formula; space group; system; theory; remark; result
Mg3MoN3(001) slab; Cmcm; slab thickness = 11.1 Å; PET-OMAD-S (machine-learned potential); -; specific surface energy 0.89 J m⁻²
KNaRu2O6; C2/c; Li at the Na position (Li_Na), 16.7% Li doping; r2SCAN+D3(BJ); not the ground state; "total spin moment m_s of the cell 12 μB; largest single-site spin moment (m_max) 0.477 μB"
Pd8AuIn2; Immm; (010) surface, 10.6 Å film; DFT-HSE06; -; average DOS within approximately ±0.2 eV of the Fermi level 0.346 states/eV per atom
CmAs; Fm-3m; -; DFT-HSE06; -; "average DOS within approximately ±0.2 eV of the Fermi level 0.079 states/eV per atom; spin polarization around the Fermi energy 65.30 %; largest single-site spin moment (m_max) 6.812 μB"
MoIrSi; Pnma; neutral Ir monovacancy (V_Ir), cell size N_atoms = 24; DFT (LDA); -; average DOS within approximately ±0.4 eV of the Fermi level 0.717 states/eV per atom
A15 Mo3Si; Pm-3n; Cd at the Si position (Cd_Si), 12.5% Cd doping; DFT (LDA); -; average DOS within approximately ±0.4 eV of the Fermi level 0.486 states/eV per atom
MgSc2Au4Al; R-3m; Sn at the Mg position (Sn_Mg), 1 in every 4 substituted; DFT-HSE06; -; average DOS within approximately ±0.4 eV of the Fermi level 0.362 states/eV per atom
Pt2PdB; Cmcm; -; r2SCAN+rVV10; doubtful: it includes the strain energy of another functional's geometry; formation enthalpy -0.24 eV/atom